trigonal CdBeSSe(11-20) surface in P3m1, 17.1 Å film by PBEsol -> surface energy 0.0 J/m²
tetragonal Zr3HfCN3(110) surface in P4mm, 11.4 Å film by PBEsol -> surface energy 1.7 J/m²
Mg2Sc2Ir4B in I4/mmm, (101) surface, 18.7 Å film by optB88-vdW (remark: doubtful: it includes the strain energy of another functional's geometry) -> surface energy 1.5 J/m²
rhombohedral Mo3V4(0001) surface in R-3m, 18.6 Å film by LDA (remark: doubtful: it includes the strain energy of another functional's geometry) -> surface energy 3.5 J/m²
hexagonal SnZr4C2Sb(11-20) surface in P-6m2, 5.1 Å film by r²SCAN -> surface energy 1.8 J/m²
K2Ag2GeS4 in Fddd, (001) surface, 20.7 Å film by HSE12s (remark: doubtful: it includes the strain energy of another functional's geometry) -> surface energy 0.2 J/m²
CdGa2SnO6 in C2/c, (001) surface, 11.1 Å film by HSE06 -> surface energy 1.1 J/m²
tetragonal GaAg3Sr(100) surface in I4mm, 4.7 Å film by PBEsol -> surface energy 0.8 J/m²